| compound | symmetry | theory | volume per atom [A^3/atom] |
|---|---|---|---|
| SrMg | Pm-3m, No. 221 | PBEsol | 35.2 |